{"compound": "bare AlN(10-10)", "system": "etch step CH2F2(g) → CH2 (on 1 N) + 2 F (each on 1 Al) (CH2F2 breaking its C-F bond), 0.93 nm² cell", "method": "rev-vdW-DF2//r2SCAN+rVV10", "remark": "not checked against measurements", "reactant adsorption energy (negative if bound) [eV]": -0.82, "product energy minus the sum of the isolated reactant energies [eV]": -5.34}
{"compound": "O vacancy near the amorphous Al2O3/amorphous SiO2 interface", "system": "distance to interface 2 = 0.1 Å, in a-SiO2, nearest neighbors 1 × Al, 1 × Si", "method": "TASK", "remark": "one site in one model; a nearby site is lower; a lower state of another sort isn't counted; includes a wider rearrangement of the stack; not converged with the cell's size; the same calculation in HSE06 missed its lab check", "Hubbard U of the defect level, U_eff, with q = +1 as the middle charge state [eV]": -0.76}